Task: estimate the r²SCAN+SOC result for the (001) surface of Hf3Zr2Ti2N7 (C2/m) (13.9 Å film).
Answer: electronic DOS in a window of about ±0.2 eV centered on the Fermi energy 0.412 states/eV per atom